regular Si-Si bond with added H and OH near the interface of Si4O5N2 on Si(001), in the amorphous Si$_4$O$_5$N$_2$, 0.1 Å away from interface 2 by HSE06 (remark: one site in one model; a lower state of another sort isn't counted; a lower structure may be missing; its depth differs with its charge; not checked against measurements) → binding energy (positive if bound) relative to a free H atom and a free OH radical (charge 0 before and after) 5.38 eV, binding energy (positive if bound) relative to a free H atom and a free OH radical (Fermi level at the VBM of Si) 5.38 eV, binding energy (positive if bound) relative to a free H atom and a free OH radical (Fermi level at mid-gap of Si) 5.38 eV, binding energy (positive if bound) relative to a free H atom and a free OH radical (Fermi level at the CBM of Si) 5.38 eV